DFT results

We ran hybrid DFT (HSE06) on a complex of interstitial F and an Al-for-Ga substitution (Fᵢ–Al_Ga) in wurtzite GaN (space group P6₃mc) (charge 0, spin 1/2, about Cs symmetry, nucleus: Ga with 4 N at 1.88 to 1.95 Å, 1.88 Å from the atom with the most spin) (remark: this charge is never the stable one) and found that its quadrupole coupling eQVzz/h of ⁶⁹Ga is 18.8 MHz, its field-gradient asymmetry η is 0.59, its net spin on the atom (in its Voronoi cell) is -0.005 electrons, its net s spin on the atom (in its PAW sphere) is -0.006 electrons, its net p spin on the atom (in its PAW sphere) is -0.012 electrons and its net d spin on the atom (in its PAW sphere) is 0.010 electrons.
We ran PBEsol on HSE06 geometries on Ge on Ga's site next to N on O's site in beta-Ga2O3 (space group C2/m) (charge +1, spin 1/2, on the Ga site with 4 O at a mean 1.84 Å and the O site with 3 Ga at a mean 1.87 Å, about C1 symmetry, nucleus: Ga with 4 O at 1.82 to 1.87 Å, 3.39 Å from the atom with the most spin) and found that its quadrupole coupling eQVzz/h of ⁶⁹Ga is -16.5 MHz and its net spin on the atom (in its Voronoi cell) is -0.001 electrons.